{"compound": "BeGeP2", "space_group": "I-42d", "system": "(116) surface", "method": "DFT-r2SCAN", "surface energy σ [J/m²]": 1.23}
{"compound": "HgZnTe2(102) slab", "space_group": "I-42d, No. 122", "method": "r2SCAN+rVV10", "surface energy σ [J/m²]": 0.34}
{"compound": "TaSe3 (tantalum triselenide)", "space_group": "P2_1/m, No. 11", "system": "(20-1) surface", "method": "r2SCAN+rVV10", "surface energy σ [J/m²]": 0.26}
{"compound": "Cs5RbIn2Bi2As2(11-4) slab", "space_group": "C2, No. 5", "method": "r2SCAN+rVV10", "surface energy σ [J/m²]": 0.27}
{"compound": "ErHgSn(10-12) slab", "space_group": "P6_3/mmc, No. 194", "method": "DFT-r2SCAN", "surface energy σ [J/m²]": 0.96}
{"compound": "4H-InN", "space_group": "P63mc", "system": "(10-10) surface", "method": "DFT-r2SCAN", "surface energy σ [J/m²]": 1.60}
{"compound": "LiAl3", "space_group": "R-3m", "system": "(10-17) surface", "method": "DFT-PBEsol", "surface energy σ [J/m²]": 0.86}
{"compound": "Zr5Al4(10-11) slab", "space_group": "P6_3/mcm, No. 193", "method": "DFT-r2SCAN", "surface energy σ [J/m²]": 1.88}
{"compound": "Sb3AsO6(120) slab", "space_group": "P2_1, No. 4", "method": "r2SCAN+rVV10", "surface energy σ [J/m²]": 0.34}
{"compound": "Cs4Zn7Sn6Sb10(12-32) slab", "space_group": "R3c, No. 161", "method": "DFT-r2SCAN", "remark": "may be polar", "surface energy σ [J/m²]": 0.43}
{"compound": "CaNiC(100) slab", "space_group": "P4_2/mmc, No. 131", "method": "DFT-r2SCAN", "surface energy σ [J/m²]": 1.44}
{"compound": "Li2Ba4SrGa2P4H2S2", "space_group": "Pc", "system": "(201) surface", "method": "DFT-r2SCAN", "surface energy σ [J/m²]": 0.39}